First-principles data

With LAK on r2SCAN geometries, we obtain for a Zn atom (bonded to 4 O; 2.58 Å from the defect) at interstitial H (charge -1; as a hydroxyl; nearest metals Zn at 2.3 Å, Zn at 2.3 Å, Ga at 2.4 Å, Zn at 2.4 Å and Zn at 2.6 Å) in amorphous gallium-zinc oxide (1:5 Ga:Zn) (remark: such values missed their lab check; a learned potential made the glass; it may ionize in a larger cell; metals trap two of the electrons, and in HSE06 such forms are almost never as stable as charge +1) a quadrupole coupling C_Q of ⁶⁷Zn of 27.4 MHz.
Calculations on a Zn atom (bonded to 4 O; 3.65 Å from the defect) (the lower in coupling of 2 such) at an O vacancy (charge 0; the missing O was bonded to 1 In and 2 Zn; nearest metals Zn at 1.4 Å, Zn at 1.7 Å, In at 1.9 Å, Zn at 3.4 Å and Zn at 3.5 Å) in amorphous indium-zinc oxide (1:1 In:Zn) with HSE06 on r2SCAN geometries (remark: such values missed their lab check; a learned potential made the glass) yield a quadrupole coupling C_Q of ⁶⁷Zn of -14.8 MHz.
With r²SCAN, we obtain for a Zn atom (bonded to 4 O; 3.18 Å from the defect) at an O vacancy holding one H (charge -1; as H on metal; the missing O was bonded to 1 Ga and 2 Zn; nearest metals Zn at 1.4 Å, Ga at 1.8 Å, Zn at 2.0 Å, Zn at 3.4 Å and In at 3.6 Å) in amorphous phase of In-Ga-Zn-O with 1:1:4 cation stoichiometry (remark: such values missed their lab check; a learned potential made the glass; it may ionize in a larger cell; metals trap two of the electrons, and in HSE06 such forms are almost never as stable as charge +1) a quadrupole coupling C_Q of ⁶⁷Zn of -12.6 MHz and a field-gradient asymmetry η of 0.75.
Calculations on a Zn atom (bonded to 5 O at 1.97 to 2.24 Å) in amorphous In-Zn oxide (In:Zn = 5:1) (defect-free, quenched sample 7) with r²SCAN (remark: such values missed their lab check; a learned potential made the glass) yield a quadrupole coupling C_Q of ⁶⁷Zn of -17.6 MHz and a field-gradient asymmetry η of 0.61.
With HSE06 on r2SCAN geometries, we obtain for a Zn atom (bonded to 4 O; 2.49 Å from the defect) at interstitial H (charge -1; as a hydroxyl; nearest metals In at 2.5 Å, Zn at 2.5 Å, Zn at 2.6 Å, Zn at 2.6 Å and Zn at 2.7 Å) in amorphous indium-zinc oxide (1:3 In:Zn) (remark: such values missed their lab check; a learned potential made the glass; it may ionize in a larger cell; metals trap two of the electrons, and in HSE06 such forms are almost never as stable as charge +1; includes a lasting rearrangement of the glass) a quadrupole coupling C_Q of ⁶⁷Zn of -22.4 MHz.
Calculations on a Zn atom (bonded to 4 O; 3.48 Å from the defect) at interstitial H (charge +1; as a hydroxyl; nearest metals Ga at 2.4 Å, Zn at 2.7 Å, Ga at 2.8 Å, Zn at 2.8 Å and Ga at 3.4 Å) in amorphous gallium-zinc oxide (1:1 Ga:Zn) with LAK on r2SCAN geometries (remark: such values missed their lab check; a learned potential made the glass) yield a quadrupole coupling C_Q of ⁶⁷Zn of -11.5 MHz.
Calculations on a Zn atom (bonded to 4 O; 3.46 Å from the defect) at an O vacancy holding one H (charge +1; as H on metal; the missing O was bonded to 2 In and 2 Zn; nearest metals Zn at 1.8 Å, In at 2.0 Å, In at 2.5 Å, Zn at 2.7 Å and In at 3.5 Å) in amorphous phase of In-Ga-Zn-O with 2:1:3 cation stoichiometry with HSE06 on r2SCAN geometries (remark: such values missed their lab check; a learned potential made the glass) yield a quadrupole coupling C_Q of ⁶⁷Zn of -16.0 MHz.
With HSE06 on r2SCAN geometries, we obtain for a Zn atom (bonded to 4 O; 3.90 Å from the defect) at an O vacancy (charge 0; the missing O was bonded to 2 In and 1 Zn; nearest metals In at 1.6 Å, Zn at 1.6 Å, In at 2.1 Å, Zn at 2.9 Å and Zn at 3.2 Å) in amorphous In-Zn oxide (In:Zn = 1:2) (remark: such values missed their lab check; a learned potential made the glass) a quadrupole coupling C_Q of ⁶⁷Zn of -15.9 MHz.